Formula  Space group  Functional  Result
AuCo2PdPt4  P4mm, no. 99  PET-OMat-S (machine-learned potential)  bulk modulus B 188 GPa
InSeTl  C2/m, no. 12  TM  density of electronic states g(E) within roughly 0.2 eV on either side of the Fermi level 0.201 states/eV per atom
CoO10Si4  P4/ncc, no. 130  HSE06+D3  V/N 13.3 Å³ per atom
As2AuK4Rb  R-3m, no. 166  DFT-HSE06  volumetric mass density 3.694 g/cm^3; avg. NN distance r_NN 3.103 angstrom; lattice constant a 5.761 angstrom; c lattice constant 27.62 angstrom; average nearest-neighbor distance at the 2-coordinate Au site 2.494 angstrom